a Ga vacancy near the interface of SiO2 on polar GaN (5.9 Å inside GaN from its Ga-polar (0001) interface with SiO2 (interface 1), bonded to 4 N) was studied in TASK (remark: one site in one model; a metastable level in HSE06; the defect moves or rebonds away from this site; not converged with the cell's size; an unsure charge correction; the same calculation in HSE06 missed its lab check), where its Fermi level position above the GaN VBM where the stable charge state changes between +3 and 0 equals 0.11 eV. a Si dangling bond (backed by three N) with added SH near the interface of Si3N4 on the polar faces of GaN (5.1 Å into the amorphous Si3N4 from interface 2, the N face, (000-1), of GaN against Si3N4) was studied in HISS (remark: one site in one model; a metastable level in HSE06; a lower structure may be missing; the passivant also bonds to other atoms; its rebonding leaves an atom further out short of a bond; the defect moves or rebonds away from this site; the carrier is trapped on other atoms nearby; its depth differs with its charge; the same calculation in HSE06 missed its lab check), where its Fermi level position above the GaN VBM where the stable charge state changes between +2 and +1 equals 3.10 eV. Within HISS, an interfacial N-vacancy–F complex in the coherently strained Al0.25Ga0.75N/GaN(0001) heterostructure (1.6 Å into the Al0.25Ga0.75N from interface 2, the N face, (000-1), of GaN against Al0.25Ga0.75N) (remark: one site in one model; the same calculation in HSE06 missed its lab check) is found to have a Fermi level position above the GaN VBM where the stable charge state changes between +2 and 0 of 3.01 eV. an N vacancy with added H and F near the interface of Al2O3 on GaN(0001) (1.5 Å into the GaN from interface 1, the Ga face, (0001), of GaN against Al2O3) was studied in HISS (remark: one site in one model; a metastable level in HSE06; its depth differs with its charge; the same calculation in HSE06 missed its lab check), where its Fermi level position above the GaN VBM where the stable charge state changes between +3 and +2 equals 2.91 eV and its Fermi level position above the GaN VBM where the stable charge state changes between +2 and +1 equals 1.57 eV. Within hybrid DFT (HSE06), an H interstitial near the Al2SiO5/GaN(0001) interface (depth 1.8 Å in amorphous Al2SiO5 from interface 1 (Ga-polar (0001) GaN/a-Al2SiO5), q = +1: bonded to 1 O, q = -1: bonded to 1 Si) (remark: one site in one model; a metastable level; includes a wider rearrangement of the stack; the H stays a proton, with its electrons on the stack's own atoms; not converged with the cell's size; this method missed its lab check) is found to have a Fermi level position above the GaN VBM where the stable charge state changes between 0 and -1 of 1.14 eV, a (0/-1) charge transition level below the CBM of GaN of 2.07 eV, a thermodynamic transition level ε(0/-1) relative to the valence band maximum of amorphous Al2SiO5 of 1.95 eV and an E_CBM(a-Al2SiO5) − ε(0/-1) of 3.76 eV.